{"formula": "rearranged form of hydroxylated tetragonal SrTiO3(001), SrO-ended, with OH that bridge two Sr and lattice OH, after adsorbing 5.0 HF per nm²", "case": "reaction HF(g) → HF(surface, split or whole), 1.21 nm² cell", "xc": "HSE06//r2SCAN+rVV10", "remark": "not checked against measurements; a rebuilt layer, which a real surface needn't reach", "mean ΔE_rxn from zero up to this coverage [eV]": -1.45, "mean energy change of the reaction on going from 3.3 nm⁻² to this coverage [eV]": -1.35}
{"formula": "bare Au(111) following chlorine adsorption, 13.7 × 10¹⁴ cm⁻² Cl added", "case": "reaction HCl(g) → Cl(surface) + 1/2 H2(g), 0.87 nm² supercell", "xc": "rev-vdW-DF2//r2SCAN+rVV10", "remark": "r2SCAN+rVV10 missed its lab check; a rebuilt layer, which a real surface needn't reach", "mean ΔE_rxn from zero up to this coverage [eV]": 0.13}
{"formula": "rearranged form of bare monoclinic ZrO2(001), after adsorbing 0.9 HCl per nm²", "case": "reaction HCl(g) → HCl(surface, split or whole), 1.07 nm² cell", "xc": "RPBE//r2SCAN+rVV10", "remark": "not checked against measurements", "mean ΔE_rxn from zero up to this coverage [eV]": -1.87}
{"formula": "Ge(111), each top Ge atom capped by one H, after adsorption of 6.4 H nm⁻²", "case": "reaction 1/2 H2(g) → H(surface), 1.25 nm² supercell", "xc": "r2SCAN+rVV10", "remark": "this method missed its lab check on metals; a rebuilt layer, which a real surface needn't reach", "mean ΔE_rxn from zero up to this coverage [eV]": 0.21, "mean energy change of the reaction on going from 4.8 nm⁻² to this coverage [eV]": 0.20}
{"formula": "clean ZrN(100) surface after uptake of 4.8 I atoms/nm²", "case": "reaction I(g) → I(surface), 0.84 nm² supercell", "xc": "RPBE//r2SCAN+rVV10", "remark": "not checked against measurements", "mean ΔE_rxn from zero up to this coverage [eV]": -2.73}
{"formula": "Si(111), each top Si atom capped by one H, after adsorption of 10.4 H nm⁻²", "case": "reaction 1/2 H2(g) → H(surface), 1.15 nm² supercell", "xc": "r2SCAN+rVV10", "remark": "this method missed its lab check on metals; a rebuilt layer, which a real surface needn't reach", "mean energy change of the reaction on going from 6.9 nm⁻² to this coverage [eV]": 0.07}
{"formula": "initially bare α-Al2O3(1-102), after replacing 6.6 O per nm² by 2 F each", "case": "reaction O(surface) + 2 HF(g) → 2 F(surface) + H2O(g), 1.22 nm² cell", "xc": "r2SCAN+rVV10", "remark": "not checked against measurements; a rebuilt layer, which a real surface needn't reach", "mean ΔE_rxn from zero up to this coverage [eV]": -2.25, "mean energy change of the reaction on going from 4.1 nm⁻² to this coverage [eV]": -2.16}
{"formula": "GaN(0001) carrying 0.75 F per outermost Ga atom, with 1.9 N/nm² each replaced by 3 F", "case": "reaction N(surface) + 3 HF(g) → 3 F(surface) + NH3(g), 1.05 nm² supercell", "xc": "HSE06//r2SCAN+rVV10", "remark": "not checked against measurements; the polar slab has an unscreened field", "mean ΔE_rxn from zero up to this coverage [eV]": -2.12, "mean energy change of the reaction on going from 1.0 nm⁻² to this coverage [eV]": -1.86}
{"formula": "(10-10) surface of AlN, capped with one F per top-layer Al and one H per top-layer N, after removal of 4.3 N per nm² with 3 F put in place of each", "case": "reaction N(surface) + 3 HF(g) → 3 F(surface) + NH3(g), 0.93 nm² supercell", "xc": "HSE06//r2SCAN+rVV10", "remark": "not checked against measurements; a rebuilt layer, which a real surface needn't reach", "mean ΔE_rxn from zero up to this coverage [eV]": -2.83}
{"formula": "bare Rh(100) following chlorine adsorption, 7.0 × 10¹⁴ cm⁻² Cl added", "case": "reaction HCl(g) → Cl(surface) + 1/2 H2(g), 1.15 nm² supercell", "xc": "RPBE//r2SCAN+rVV10", "remark": "r2SCAN+rVV10 missed its lab check; r2SCAN+rVV10's magnetism here may be an artefact", "mean ΔE_rxn from zero up to this coverage [eV]": -0.64}
{"formula": "initially bare α-quartz SiO2(0001), closed by siloxane bridges, after replacing 1.4 O per nm² by S", "case": "reaction O(surface) + H2S(g) → S(surface) + H2O(g), 1.44 nm² supercell", "xc": "rev-vdW-DF2//r2SCAN+rVV10", "remark": "not checked against measurements", "mean ΔE_rxn from zero up to this coverage [eV]": 1.55, "mean energy change of the reaction on going from 0.7 nm⁻² to this coverage [eV]": 1.54}
{"formula": "clean InP(110) surface after uptake of 4.1 Br atoms/nm²", "case": "reaction 1/2 Br2(g) → Br(surface), 1.47 nm² supercell", "xc": "r2SCAN+rVV10", "remark": "this method missed its lab check on metals; a rebuilt layer, which a real surface needn't reach", "mean ΔE_rxn from zero up to this coverage [eV]": -1.81, "mean energy change of the reaction on going from 2.7 nm⁻² to this coverage [eV]": -1.80}
{"formula": "rearranged form of fluorinated hexagonal La2O3(0001), with F, after adsorbing 6.7 HF per nm²", "case": "reaction HF(g) → HF(surface, split or whole), 1.20 nm² supercell", "xc": "RPBE//r2SCAN+rVV10", "remark": "not checked against measurements; a rebuilt layer, which a real surface needn't reach", "mean ΔE_rxn from zero up to this coverage [eV]": -1.13, "mean energy change of the reaction on going from 5.0 nm⁻² to this coverage [eV]": -1.34}
{"formula": "TiSi2(C54)(001), rearranged from the bare surface, at 11.5 adsorbed F per nm²", "case": "reaction F(g) → F(surface), 1.57 nm² supercell", "xc": "rev-vdW-DF2//r2SCAN+rVV10", "remark": "not checked against measurements; a rebuilt layer, which a real surface needn't reach", "mean ΔE_rxn from zero up to this coverage [eV]": -5.34}
{"formula": "bare Ag(111) following fluorine adsorption, 6.9 × 10¹⁴ cm⁻² F added", "case": "reaction F(g) → F(surface), 0.86 nm² supercell", "xc": "rev-vdW-DF2//r2SCAN+rVV10", "remark": "r2SCAN+rVV10 missed its lab check", "mean ΔE_rxn from zero up to this coverage [eV]": -3.57}
{"formula": "initially bare NiSi(010), in the setting Pnma, whose b is the shortest axis, after adsorbing 0.9 O per nm²", "case": "reaction H2O(g) → O(surface) + H2(g), 1.13 nm² cell", "xc": "rev-vdW-DF2//r2SCAN+rVV10", "remark": "not checked against measurements; a rebuilt layer, which a real surface needn't reach; the starting surface has a lower form", "mean ΔE_rxn from zero up to this coverage [eV]": -1.11}
{"formula": "4H-SiC(0001) with one H on each top Si atom, after adsorbing 12.2 H per nm²", "case": "reaction H(g) → H(surface), 0.98 nm² supercell", "xc": "HSE06//r2SCAN+rVV10", "remark": "r2SCAN+rVV10 missed its lab check on metals; a rebuilt layer, which a real surface needn't reach; on the hexagonally stacked one of this polytype's two terraces", "mean ΔE_rxn from zero up to this coverage [eV]": -2.11}
{"formula": "previously adsorbate-free (110) face of rutile-structure GeO2 loaded with 5.6 HF per square nanometer", "case": "reaction HF(g) → HF(surface, split or whole), 1.07 nm² supercell", "xc": "RPA@PBEsol//r2SCAN+rVV10", "remark": "not checked against measurements; sensitive to the slab's thickness", "mean ΔE_rxn from zero up to this coverage [eV]": -1.42}
{"formula": "bare W(110) following bromine adsorption, 1.2 × 10¹⁴ cm⁻² Br added", "case": "reaction HBr(g) → Br(surface) + 1/2 H2(g), 0.85 nm² supercell", "xc": "RPBE//r2SCAN+rVV10", "remark": "r2SCAN+rVV10 missed its lab check", "mean ΔE_rxn from zero up to this coverage [eV]": -1.67}